Compound	Case	Theory	Remark	Result
amorphous indium-zinc oxide (5:1 In:Zn)	O atom (bonded to 2 In and 1 Zn; to 3 In and 1 Zn without the defect; 2.62 Å from the defect) at an O vacancy (charge 0; the missing O was bonded to 4 In; nearest metals In at 2.1 Å, In at 2.2 Å, In at 2.6 Å, In at 2.7 Å and Zn at 3.3 Å)	LAK on r²SCAN geometries	such values missed their lab check; a learned potential made the glass; the structure isn't a minimum in HSE06	C_Q(¹⁷O) 3.36 MHz
low-density amorphous InGaZnO4 (5.24 g/cm³)	O atom (bonded to 1 In, 1 Ga and 1 Zn; 3.72 Å from the defect) at interstitial H (charge -1; as H on metal; nearest metals Zn at 1.7 Å, Zn at 1.8 Å, Ga at 3.3 Å, In at 3.5 Å and In at 3.6 Å)	r2SCAN	such values missed their lab check; a learned potential made the glass; usually not the lowest form at this charge; includes a lasting rearrangement of the glass	C_Q(¹⁷O) 4.36 MHz; EFG asymmetry parameter η 0.74
amorphous indium-zinc oxide (2:1 In:Zn)	O atom (bonded to 3 In; 3.34 Å from the defect) at an O vacancy (charge 0; the missing O was bonded to 3 In; nearest metals In at 1.7 Å, In at 1.8 Å, In at 2.8 Å, In at 3.3 Å and In at 3.7 Å)	HSE06 on r²SCAN geometries	such values missed their lab check; a learned potential made the glass	C_Q(¹⁷O) 4.98 MHz
amorphous indium-gallium oxide (1:2 In:Ga)	O atom (bonded to 2 In and 1 Ga; 2.55 Å from the defect) at an O vacancy holding one H (charge -1; as H on metal; the missing O was bonded to 2 In and 2 Ga; nearest metals Ga at 1.9 Å, Ga at 2.4 Å, In at 2.5 Å, In at 2.6 Å and In at 2.7 Å)	r2SCAN	such values missed their lab check; a learned potential made the glass; metals trap two of the electrons, and in HSE06 such forms are almost never as stable as charge +1	C_Q(¹⁷O) 5.43 MHz; EFG asymmetry parameter η 0.33
amorphous In-Ga-Zn oxide (In:Ga:Zn = 2:2:1)	O atom (bonded to 2 In, 1 Ga and 1 Zn at 1.93 to 2.24 Å), defect-free, quenched sample 6	LAK on r²SCAN geometries	such values missed their lab check; a learned potential made the glass	C_Q(¹⁷O) -2.69 MHz
amorphous In-Zn oxide (In:Zn = 1:1)	O atom (bonded to 3 In and 1 Zn; 3.71 Å from the defect) at an O vacancy (charge 0; the missing O was bonded to 4 In; nearest metals In at 1.7 Å, In at 2.2 Å, In at 2.3 Å, In at 2.6 Å and Zn at 3.1 Å)	LAK on r²SCAN geometries	such values missed their lab check; a learned potential made the glass; includes a lasting rearrangement of the glass	C_Q(¹⁷O) -1.70 MHz
a-In–Ga–Zn–O with cation ratio In:Ga:Zn = 5:1:3	O atom (bonded to 3 In and 1 Zn; 3.48 Å from the defect) at an O vacancy (charge 0; the missing O was bonded to 2 In and 1 Zn; nearest metals In at 1.4 Å, In at 2.1 Å, Zn at 2.2 Å, In at 3.2 Å and Zn at 3.3 Å)	r2SCAN	such values missed their lab check; a learned potential made the glass	C_Q(¹⁷O) -1.03 MHz; EFG asymmetry parameter η 0.25
a-In–Ga–Zn–O with cation ratio In:Ga:Zn = 1:3:2	O atom (bonded to 2 Ga and 1 Zn at 1.85 to 1.94 Å) (the lower in coupling of 2 such), defect-free quenched configuration #1	LAK on r²SCAN geometries	such values missed their lab check; a learned potential made the glass	C_Q(¹⁷O) 5.13 MHz
amorphous Ga2O3	O atom (bonded to 3 Ga; 2.96 Å from the defect) (the lower in coupling of 2 such) at an O vacancy (charge 0; the missing O was bonded to 3 Ga; nearest metals Ga at 1.3 Å, Ga at 1.7 Å, Ga at 3.0 Å, Ga at 3.2 Å and Ga at 3.3 Å)	LAK on r²SCAN geometries	such values missed their lab check; a learned potential made the glass; includes a lasting rearrangement of the glass	C_Q(¹⁷O) 4.69 MHz